DFT results

DFT-r2SCAN predicts that HoWO4Cl (C2/m) has a highest polar longitudinal optical phonon frequency of 1009 cm⁻¹. r2SCAN+rVV10 and HSE06 predicts that monoclinic TlCu(SO$_{4}$)(OH) (P2$_{1}$/m, no. 11) has a highest polar longitudinal optical phonon frequency of 3665 cm⁻¹. DFT-r2SCAN predicts that monoclinic Li$_{5}$NbO$_{5}$ (C2/c, no. 15) has a highest polar longitudinal optical phonon frequency of 845 cm⁻¹. r2SCAN+U and HSE06 gives orthoferrite SmFeO$_{3}$ a highest polar longitudinal optical phonon frequency of 653 cm⁻¹. r2SCAN and r2SCAN+rVV10 predicts that orthorhombic Cu$_{2}$CdSiTe$_{2}$Se$_{2}$ (Fmm2, no. 42) has a highest polar longitudinal optical phonon frequency of 392 cm⁻¹. DFT-r2SCAN predicts that KSi (I41/acd) has a highest polar longitudinal optical phonon frequency of 367 cm⁻¹. r2SCAN and r2SCAN+rVV10 predicts that monoclinic In$_{2}$S$_{5}$ (Cc, no. 9) has a highest polar longitudinal optical phonon frequency of 469 cm⁻¹. DFT-r2SCAN predicts that triclinic SrHgAs$_{2}$O$_{7}$ (P$\bar{1}$, no. 2) has a highest polar longitudinal optical phonon frequency of 939 cm⁻¹.